(0001) hexagonal Ba$_{10}$V$_6$O$_{25}$ surface (P$\bar{6}$, hexagonal) | r2SCAN meta-GGA (remark: may be polar) | surface energy σ: 0.87 J/m²
(311) cubic TiIrSi surface (F$\bar{4}$3m, cubic) | r2SCAN meta-GGA | surface energy σ: 1.78 J/m²
Cu2SiSe3 (P31), (10-10) surface | r2SCAN meta-GGA (remark: may be polar) | surface energy σ: 0.45 J/m²
(01$\bar{1}$3) trigonal W$_2$TeSe$_2$S surface (P3m1, trigonal) | r²SCAN+rVV10 (remark: may be polar) | surface energy σ: 1.04 J/m²
($\bar{1}$43) triclinic MgGe$_3$O$_7$ surface (P$\bar{1}$, triclinic) | r2SCAN meta-GGA | surface energy σ: 1.12 J/m²
(210) ramsdellite titanium dioxide surface | r2SCAN meta-GGA | surface energy σ: 0.72 J/m² [lab value: TiO2 (rutile, P42/mnm): mean surface energy 2.2 J/m² (anhydrous surface)]
(011) orthorhombic NaAlGeO$_4$ surface (Pna2$_1$, orthorhombic) | r2SCAN meta-GGA | surface energy σ: 1.11 J/m²
(001) tetragonal Pd$_4$AgHg$_3$ surface (P4/mmm, tetragonal) | r2SCAN meta-GGA | surface energy σ: 1.18 J/m²
(210) orthorhombic GaAlN$_2$ surface (Pna2$_1$, orthorhombic) | r2SCAN meta-GGA | surface energy σ: 2.20 J/m²
LiAuO2 (P42/mmc), (102) surface | r2SCAN meta-GGA | surface energy σ: 1.18 J/m²
(10$\bar{1}$0) trigonal TlCu$_{18}$In$_9$Ga$_8$O$_{36}$ surface (P$\bar{3}$m1, trigonal) | r2SCAN meta-GGA | surface energy σ: 0.69 J/m²
(301) tetragonal ZrNi$_4$Ge$_2$ surface (P4$_2$/mnm, tetragonal), non-spin-polarized | DFT-LDA | surface energy σ: 2.26 J/m²
(010) orthorhombic InAl$_4$Sb$_5$ surface (Imm2, orthorhombic) | r²SCAN+rVV10 | surface energy σ: 0.68 J/m²
(0001) trigonal Bi$_4$As$_2$Se$_3$ surface (P$\bar{3}$m1, trigonal) | r²SCAN+rVV10 | surface energy σ: 0.16 J/m²
orthorhombic Ca$_4$Ga$_6$O$_{12}$(O$_2$) (Fmm2, orthorhombic), (100) surface plane | r2SCAN meta-GGA (remark: perhaps lowered by a distortion) | surface energy σ: 1.11 J/m²
(31$\bar{2}$) monoclinic La$_4$YON$_4$ surface (C2/m, monoclinic) | DFT (PBEsol) | surface energy σ: 0.75 J/m²
LaNi4Si (Cmmm), (201) surface, no spin | r2SCAN meta-GGA | surface energy σ: 1.70 J/m²
K3VO3(O2) (Cm), (010) surface | r2SCAN meta-GGA | surface energy σ: 0.40 J/m²
(210) tetragonal BeSb$_2$O$_6$ surface (P4$_2$/mnm, tetragonal) | r2SCAN meta-GGA | surface energy σ: 1.27 J/m²
Zr2SiAs (P63/mmc), (10-12) surface | r2SCAN meta-GGA | surface energy σ: 1.50 J/m²
(20$\bar{2}$3) hexagonal YPt$_2$Sn surface (P6$_3$/mmc, hexagonal) | r2SCAN meta-GGA | surface energy σ: 1.36 J/m²
La4Ir9B2 (P-3m1), (10-11) surface | r²SCAN+rVV10 | surface energy σ: 2.13 J/m²
(102) tetragonal SrB$_2$C$_2$ surface (I4/mcm, tetragonal) | r2SCAN meta-GGA | surface energy σ: 1.21 J/m²
(310) kappa-Co$_3$AlC surface | r2SCAN meta-GGA | surface energy σ: 2.31 J/m²